Calculations on gas-phase ligand exchange between PtCl2(CO)2 and SiH2Cl2 to form PtHCl(CO)2 and SiHCl3 with r²SCAN-D4//ωB97X-D3(BJ) (remark: not checked against measurements) yield a ΔH of reaction at 298 K of -66.0 kJ mol⁻¹.

Calculations on the gas-phase reaction AlCl2(NHMe) → AlHCl2 + HN=CH2 with CCSD(T)//PBE0-D3(BJ) (remark: not checked against measurements) yield an enthalpy change of the reaction at 298 K of 194.9 kJ mol⁻¹.

With PBE0-D3(BJ)//ωB97X-D3(BJ), we obtain for the gas-phase abstraction Ru(Me-amd)2(CO)2 + H → Ru(CH3NC(CH3)NCH2)(Me-amd)(CO)2 + H2 (Me-amd: N,N'-dimethylacetamidinate) (remark: the same calculation in ωB97M-V missed its lab check on transition metals' reaction enthalpies) a ΔH of reaction at 298 K of -76.3 kJ mol⁻¹.

Calculations on the gas-phase reaction WCp2H2 + NH3 → WCp2H(NH2) + H2 with r²SCAN-D4//PBE0-D3(BJ) (remark: not checked against measurements) yield an enthalpy change of the reaction at 298 K of 59.3 kJ mol⁻¹.